tetragonal TiAl3 (I4/mmm) by DFT (r2SCAN) → unit-cell parameter a 3.852 angstrom, cell parameter along the c axis 33.58 angstrom
monoclinic SrCaAg(001) (C2/m), 7.2 Å thick by MS-PBEl → electronic density of states near the Fermi level (within about 0.2 eV) 0.958 states/eV per atom
orthorhombic Ti2WMoTe8 (Pmm2), neutral Li in an interstitial position (Li_i), 24-atom host supercell, chemical potentials taken from the elemental phases by hybrid DFT (HSE06) (remark: doubtful: it includes the strain energy of another functional's geometry) → formation enthalpy -1.43 eV
orthorhombic GaAl2P3 (C222_1) by HISS → theoretical bandgap 2.61 eV
trigonal Ta2CrSe4Te2 (P3m1) by r²SCAN+rVV10 (remark: not the ground state; doubtful) → electronic density of states near the Fermi level (within about 0.4 eV) 0.596 states/eV per atom
rocksalt PbSe (Fm-3m) by DFT (r2SCAN) → unit-cell parameter a 6.182 angstrom [expt.: a = 6.127 Å (NaCl type, 300 K)]
tetragonal HfPtNiZn(100) (I-4m2), 4.0 Å thick by hybrid DFT (HSE06) (remark: doubtful: it includes the strain energy of another functional's geometry) → E_surf 1.85 J/m2
monoclinic Cu2HfSe3(110) (C2/m), 7.5 Å thick by DFT (r2SCAN) → E_surf 0.53 J/m2
monoclinic Li3H3N2 (Pm), S substitutional on N (SN) (4-fold site), site fraction 1/8 by DFT-PBEsol (remark: doubtful) → substitutional energy -0.65 eV
Zn3Se2Te (I-4m2), (100) surface, 4.1 Å film by DFT-PBEsol → ionization potential 5.40 eV
trigonal HfSnS2Te2 (P3m1), neutral Sn-on-Hf antisite (SnHf), 24-atom host supercell, chemical potentials taken from the elemental phases by DFT (LDA) (remark: doubtful: it includes the strain energy of another functional's geometry) → formation enthalpy 3.00 eV
U3O8 (Cmmm), (100) surface, 10.4 Å film by PBEsol+U → net magnetic moment μ 0.18 μB per atom